At the r2SCAN meta-GGA level, Zn at the Te position (ZnTe) in tellurium trioxide (R-3c, rhombohedral) (1 in 8) shows a M_tot per cell of 4 μ_B and a largest single-site spin moment (m_max) of 0.494 μ_B.